DFT results

[r²SCAN] an extra H atom in amorphous Ru72B28, mean over cells (remark: this method missed its lab check on diffusion barriers; a learned potential made the glass): zero-point correction to the solution energy at the most stable site from H₂ gas = 0.01 eV, zero-point vibrational correction to EP from H₂ gas = 0.06 eV, zero-point shift in the diffusion activation energy = 0.05 eV